{"compound": "Cd2HgMgTe4", "space_group": "Pm, #6", "method": "DFT-PBEsol", "hole mass (harmonic mean over directions) [m_e]": 0.174}
{"compound": "ordered Zr0.25Ti0.75O2", "space_group": "Cmmm, #65", "method": "DFT (LDA)", "remark": "doubtful", "lowest optical phonon at the zone centre (negative if imaginary) [cm⁻¹]": -62.93}
{"compound": "Al5As6Ga", "space_group": "Pmm2, #25", "method": "HSE06@PBE", "calculated band gap [eV]": 2.1}
{"compound": "As6B5Sc", "space_group": "Amm2, #38", "method": "DFT (LDA)", "density of states within about 0.4 eV of the Fermi level [states/eV per atom]": 0.345}
{"compound": "ordered Cd0.5Hg0.5Te", "space_group": "P3m1, #156", "system": "ε_biax = +1% in the (0001) plane", "method": "PET-OMat-S+D3(BJ) (machine-learned potential)", "energy relative to the unstrained cell [meV/atom]": 1.687, "mean in-plane stress, positive in tension [GPa]": 0.737}
{"compound": "Al2WMo", "space_group": "C2/m", "system": "+2% biaxial strain in the (001) plane", "method": "rSCAN", "density of states within about 0.2 eV of the Fermi level [states/eV per atom]": 0.480, "mean Fermi velocity [10⁵ m/s]": 6.488, "energy relative to the unstrained cell [meV/atom]": 13.88, "mean in-plane stress, positive in tension [GPa]": 7.174}
{"compound": "O4PbSn3", "system": "two-dimensional structure, in-plane uniaxial ε = +1.6%, ⊥ shortest lattice translation, other dimensions kept constant", "method": "optB86b-vdW", "remark": "doubtful", "ionization energy [eV]": 5.5}
{"compound": "IrAl", "space_group": "Pm-3m", "system": "on the lattice of CoAl", "method": "DFT (r2SCAN)", "density of states within about 0.2 eV of the Fermi level [states/eV per atom]": 0.137}
{"compound": "CoAl5", "space_group": "P4/mmm", "method": "EAM (force field)", "elastic constant C44 [GPa]": 38.72, "Poisson's ratio (Hill average)": 0.319, "longitudinal speed of sound in a polycrystal [km/s]": 6.077, "transverse speed of sound in a polycrystal [km/s]": 3.131, "elastic Debye temperature [K]": 417.3}
{"compound": "ordered Mg0.5Zn0.5S", "space_group": "P3m1, #156", "method": "HSE06@PBE", "calculated band gap [eV]": 3.5}
{"compound": "O6SbSn2Ta", "space_group": "Pmm2, #25", "method": "HSE06@PBE", "calculated smallest direct gap [eV]": 1.996}
{"compound": "CdI2-type Br2Mg", "system": "ε_biax = -0.5% in the (0001) plane", "method": "PBE+D3(BJ)", "volume [Å³/atom]": 26}